Simulation summary

* cubic Laves phase Pd2Ca: PET-OMAD-S (machine-learned potential) G_H 40.04 GPa, isotropic Young's modulus in the Voigt–Reuss–Hill (VRH) scheme 106.5 GPa, elastic tensor component C11 142.3 GPa, elastic tensor component C12 85.51 GPa, elastic tensor component C44 50.43 GPa, Poisson's ratio (Hill) 0.330
* ordered Sc0.75In0.25N (I4/mmm, #139): PET-OMAD-S (machine-learned potential) G_H 133.1 GPa, isotropic Young's modulus in the Voigt–Reuss–Hill (VRH) scheme 325.3 GPa, elastic tensor component C11 357.0 GPa, elastic tensor component C12 107.0 GPa, elastic tensor component C13 119.4 GPa, elastic tensor component C33 351.8 GPa
* ordered ZnS0.5Te0.5 (P3m1, #156), +2% (0001) biaxial strain: DFT-PBEsol G_H 25.68 GPa, isotropic Young's modulus in the Voigt–Reuss–Hill (VRH) scheme 66.38 GPa, elastic tensor component C11 86.22 GPa, elastic tensor component C12 36.62 GPa, elastic tensor component C13 31.23 GPa
* ScLiS2 (R-3m, #166): DFT-PBEsol G_H 40.02 GPa, isotropic Young's modulus in the Voigt–Reuss–Hill (VRH) scheme 98.08 GPa, elastic tensor component C11 138.1 GPa, elastic tensor component C12 34.31 GPa, elastic tensor component C13 27.45 GPa